First-principles data

r2SCAN on HSE06 geometries gives N on O's site next to a vacancy of O in wurtzite ZnO in P63mc (charge 0, spin 1/2, about Cs symmetry, nucleus: Zn with 3 O at 1.93 to 1.98 Å, 3.37 Å from the atom with the most spin) (remark: this charge is never the stable one; the isotropic part lacks core polarization) a ⁶⁷Zn Fermi contact parameter a of 55.5 MHz and a b(⁶⁷Zn) (hyperfine convention A∥ = a + 2b) of 4.55 MHz.
r2SCAN+rVV10 gives one In atom on a free-standing InSe monolayer missing one Se atom from its upper face (adsorbed state for incidence from below) a QTAIM charge of In of 0.66 e, an In magnetic moment (Hirshfeld) of 0.00 Bohr magnetons, a total magnetisation of 1 Bohr magnetons and a d_min(In–Se) of 3.01 Å.
transition-state theory on rev-vdW-DF2//r2SCAN+rVV10 gives the reaction Ru(EtCp)2 → C14H17Ru* + H* (by C-H scission; Ru(EtCp)2 = bis(ethylcyclopentadienyl)ruthenium) at a full inhibitor layer of butanal (bound by butanal → C4H7O* + ½ H2; 6.1 per nm²) on clean (0001) surface of cobalt (1.47 nm² periodic slab, gas held at 10 Pa) (remark: not checked against measurements; a structure isn't fully relaxed; from a constrained structure, not a true saddle; the final products' energy is unknown; the inhibitors move aside, over an unknown barrier; with estimated vibrations) a log10 of the net rate per site in s⁻¹ at 150 °C, ignoring competing reactions of -45.8, a log10 of the net rate per site in s⁻¹ at 250 °C, ignoring competing reactions of -37.3 and a log10 of the net rate per site in s⁻¹ at 350 °C, ignoring competing reactions of -31.5.
r2SCAN-D4//ωB97X-D3(BJ) predicts that the gas-phase ion-pair formation e⁻ + GeEt2 → GeEt⁺ + C2H5⁻ + e⁻ (remark: not checked against measurements) has a 0 K thermochemical threshold energy of 9.66 eV.
HSE06-D3//r2SCAN+rVV10 gives SiMe3Cl adsorbed on bare amorphous InGaZnO4 (coverage 0.86 per nm², reacted: split into SiC3H9 (on O) and Cl (on Zn), 1 Si-Cl bond opened) (remark: not checked against measurements; one small patch, and a learned potential made the glass; other products may be lower) a reactive chemisorption energy, gas-phase reference (negative = exothermic) of -2.87 eV.
HSE06 predicts that yttrium and vanadium co-doped tetragonal-phase ZrO2 (P42/nmc), at 9.38% and 9.38% of cation sites, respectively (unstressed, disorder represented by a single Zr26Y3V3O64 quasirandom cell) (remark: not checked against measurements) has a calculated band-gap energy (counting any defect levels) of 3.94 eV.
LAK on r2SCAN geometries gives the 36 Ga atoms in In-Ga-Zn oxide (amorphous, 1:3:2 metal atomic ratio) (no defects, quench #4) (remark: such values missed their lab check; a learned potential made the glass) an avg. ⁷¹Ga QCC magnitude (C_Q, all sites) of 16.2 MHz, an average absolute ⁷¹Ga NQCC (C_Q) across the 30 sites bonded to 4 O atoms of 15.6 MHz and an average absolute ⁷¹Ga NQCC (C_Q) across the 6 sites bonded to 5 O atoms of 19.6 MHz.
harmonic transition-state theory on optB88-vdW//rev-vdW-DF2 predicts that surface decomposition of C2H4* to CH2CH* + H* on the Al termination of RuAl(100) (remark: the same calculation in rev-vdW-DF2 missed its lab check on barriers) has a log10 kf(200 °C) in s⁻¹ of 0.7, a log10 kf(300 °C) in s⁻¹ of 2.8, a log10 kf(400 °C) in s⁻¹ of 4.3, a base-10 logarithm of the per-site reverse rate constant in s⁻¹ at 300 °C and unit coverages of 5.2 and a log10 of the reactive sticking coefficient at 300 °C of -5.0.
r2SCAN+rVV10//rev-vdW-DF2 gives HI* on Si-terminated TaSi2(10-12) (remark: the same calculation in rev-vdW-DF2 missed its lab check) an adsorption energy E_ads (negative = bound) of -0.33 eV.
optB88-vdW//r2SCAN+rVV10 gives the reaction Ru(C6H6)(chd) → Ru(C6H6)* + chd (Ru(C6H6)(chd) = (benzene)(1,3-cyclohexadiene)ruthenium) at a full inhibitor layer of acetic acid (bound by AcOH + NH2* → C2H3O2* + NH3; 4.3 per nm²), less one molecule per cell, on a-Si3N4 surface bearing 4.3 NH2 groups and 4.3 NH groups per nm² (slab cell with a surface area of 1.16 nm²) (remark: not checked against measurements; its edge-sharing tetrahedra may be unusually reactive; one patch of a glass that a learned potential made; the slab has a lower form) a reaction energy between isolated reactants and isolated products of 1.70 eV.
r2SCAN-D4/SMD//B3LYP-D4 with no outer waters gives [Ce(H2O)8]³⁺(aq) + F⁻(aq) ⇌ [CeF(H2O)7]²⁺(aq) + H2O (remark: the same calculation in ωB97M-V/SMD missed its lab check; the method's mean absolute error on like measurements is 8.8 log units; Ce's f orbital was held fixed, which can move it by several kJ/mol) a log10 K_assoc at T = 25 °C of 20.3.
DD-r2SCAN + one-dimensional multiphonon theory with HSE06 coupling predicts that vanadium incorporated on the Hf sublattice in baddeleyite-type hafnia (net magnetization 1 μB (q = +2), 0 μB (q = +1)) (remark: the same atoms are lower as another defect; the host also self-traps holes; from an extrapolated curve; such values missed their lab check badly, and real capture can be far faster) has a direct multiphonon hole capture cross-section at 300 K, charge state +1 of 3e-18 cm².
r²SCAN predicts that Ti_i in HZO (HfZrO4) in Cmmm, No. 65 has a Bader charge of the Ti atom in charge state +4 of 2.29 e, a Bader charge of the Ti atom in charge state +3 of 2.01 e, a Bader charge of the Ti atom in charge state +2 of 1.79 e, a Bader charge of the Ti atom in charge state +1 of 1.54 e, a Bader charge of the Ti atom in charge state -1 of 1.17 e and a Bader charge of the Ti atom in charge state -2 of 1.05 e.
PBE0-D3(BJ)//ωB97X-D3(BJ) predicts that gaseous Zr(NEt2)2 (name: bis(diethylamido)zirconium) (remark: not checked against measurements; a ground state's spin is unsure; not a one-electron transition, so may not be a spectrum's first strong band) has a vertical ionization potential of 5.36 eV.
r2SCAN+rVV10 gives the coincidence interface of Cu(111) with Ta-terminated trigonal Ta2N(0001) (13:9 coincidence cell, rotation angle 13.9°, Ta2N strained by -1.2% and -1.2%) (remark: the same calculation in r2SCAN missed its lab check; an idealized interface) a work of adhesion, Wad of 4.59 J/m2.
optB88-vdW//rev-vdW-DF2 predicts that the splitting of surface-bound Mo(NH)Br3 into surface-bound MoNBr3 and one hydrogen adatom on the (001) face of beta-Mo2N terminated by molybdenum and nitrogen (remark: this method puts whole depositions too far uphill; the program warned about an electronic state) has a ΔrE for separately adsorbed species of -0.11 eV.
rev-vdW-DF2//r2SCAN+rVV10 gives the etch step (*O)Si(CH3)3 + FNO(g) → (*O)SiF(CH3)2 + CH3(NO)(g) (FNO replacing CH3) on α-cristobalite SiO2(101) surface with 2.4 trimethylsiloxy groups/nm² and 2.4 OH/nm² (A = 1.63 nm² per surface cell) (remark: r2SCAN+rVV10 missed its lab check on barriers; a lower path may exist) a barrier height measured from the adsorbed state of 1.20 eV, a TS energy relative to separated reactants of 1.10 eV and an Ea,overall (largest rise from any state to a later one, incl. desorption) of 1.20 eV.
rev-vdW-DF2//r2SCAN+rVV10 predicts that the reaction SiH2Cl* → SiH2* + Cl* (decomposition of an adsorbed fragment; the group's Cl moves to a surface Si atom that is three or more bonds from its site, and its Si atom bonds to a surface Si atom that is two bonds from its site) at the two atoms of one dimer (Si-SiH2Cl and Si-Cl) on otherwise clean 2×1-reconstructed Si(001) with one Ge atom at the closest like top site that shares no bond with the site (lateral cell area of 2.36 nm²) (remark: r2SCAN+rVV10 missed its lab check on barriers; the path was followed in a higher electronic state) has an activation energy Ea of 0.66 eV and an energy barrier of the reverse step of 1.06 eV.
a collision-limit estimate on PBE0-D3(BJ) predicts that the gas-phase reaction [CaH2]2 → 2 CaH2 (remark: not checked against measurements) has a maximum possible log10 k∞ at 200 °C, k∞ in s⁻¹ of -7.3, a maximum possible log10 k∞ at 300 °C, k∞ in s⁻¹ of -2.9 and a maximum possible log10 k∞ at 400 °C, k∞ in s⁻¹ of 0.1.
r2SCAN + Boltzmann transport predicts that 6R-CaSi2 in R-3m (remark: this method missed its lab check) has a ρph along the a axis at 295 K of 26.8 μΩ-cm, a c-axis phonon-limited resistivity at 295 K of 28.0 μΩ-cm and an average electrical resistivity over crystal directions at 295 K, phonon scattering only of 27.2 μΩ-cm.
rev-vdW-DF2 on r2SCAN+rVV10 geometries gives the reaction Si-CH3 + HCl → Si-Cl + CH4 of one molecule with one Si-CH3 bond in amorphous hydrogenated silicon carbonitride (a-SiCN:H) containing 39 at.% hydrogen (Si36N22C28H54 model) (lowest of all such bonds tested) (remark: barely checked against measurements; the glass is a bond-switching model; probably about 0.2 eV too low, to judge by coupled cluster on molecules; a higher saddle may lie on the way) an ETS (vs. free gas + empty glass) of 0.58 eV.
HSE06 on r2SCAN geometries gives an O atom (bonded to 3 In and 1 Ga at 1.86 to 2.39 Å) in In-Ga-Zn oxide (amorphous, 5:1:3 metal atomic ratio) (no defects, quench #2) (remark: such values missed their lab check; a learned potential made the glass; the sign means little, as η is near 1) a ¹⁷O quadrupolar coupling constant C_Q of -1.86 MHz.
RPBE//rev-vdW-DF2 gives the reaction Al(hfac)(CH3)* → Al(CH3)* + hfac* on Cu(111) (hfac: hexafluoroacetylacetonate) (remark: the top lies below the separated reactants or products) an intrinsic activation energy of the surface step, from the adsorbed reactant of 1.60 eV.
LAK on r2SCAN geometries gives an O atom (bonded to 1 In and 3 Zn at 1.96 to 2.12 Å) in amorphous InZnO_x (In/Zn = 1/1) (no defects, quench #3) (remark: such values missed their lab check; a learned potential made the glass; the sign means little, as η is near 1) a ¹⁷O quadrupolar coupling constant C_Q of -1.99 MHz.